First-principles data

According to PBE+U, Li₅FeGe₂O₈ (space group C2) has a heat of formation of -2.23 eV atom⁻¹.